Crystal; System; Theory; Remark; Total energy gain from adding 2 free Cl atoms, charge state +1 throughout [eV]
an O vacancy with added 2 Cl near the interface of amorphous SiO2 on amorphous InGaZnO4; 0.8 Å into the amorphous InGaZnO4 from interface 1; HISS; "one site in one model; not checked against measurements"; 4.30